Calculated properties

compound & space group & system & functional & remark & result \\
\hline
YZrPtPd & F-43m & - & DFT-r2SCAN & - & mean density of states in a window of roughly ±0.2 eV centred on E$_{F}$ 0.765 states/eV per atom; average electron speed at the Fermi level 4.577 10⁵ m/s \\
BaCaAuGa & R3m & using the BaCaIrGa cell parameters & TM & - & mean density of states in a window of roughly ±0.2 eV centred on E$_{F}$ 0.851 states/eV per atom \\
TaPt$_{2}$ & Cmcm & under uniaxial strain of +0.75% in the [100] direction & OFR2 & - & mean density of states in a window of roughly ±0.2 eV centred on E$_{F}$ 0.388 states/eV per atom; ΔE vs. the undeformed cell 0.992 meV atom⁻¹; stress along the uniaxial loading direction (positive for tension) 2.676 GPa \\
Zr3AgZn2 & P4/mmm & - & TM & - & mean density of states in a window of roughly ±0.2 eV centred on E$_{F}$ 0.645 states/eV per atom \\
Ti$_{3}$MoRu$_{2}$ & Cmmm & - & WC & - & mean density of states in a window of roughly ±0.2 eV centred on E$_{F}$ 0.771 states/eV per atom \\
Mo$_{3}$Si$_{2}$ & P4/mbm & using the Nb$_{3}$Si$_{2}$ cell parameters & DFT-HSE06 & doubtful: the average over energy may be far from the value at the Fermi level itself, and can even change the other way & mean density of states in a window of roughly ±0.2 eV centred on E$_{F}$ 0.507 states/eV per atom \\
Ti$_{2}$TaMo$_{3}$ & Cmmm & ε = +2% along [100], all other strain components zero & DFT-HSE06 & - & mean density of states in a window of roughly ±0.2 eV centred on E$_{F}$ 1.233 states/eV per atom \\
MoIr & P4/mmm & on the lattice of VIr & SCAN & - & mean density of states in a window of roughly ±0.2 eV centred on E$_{F}$ 0.371 states/eV per atom; average electron speed at the Fermi level 8.983 10⁵ m/s \\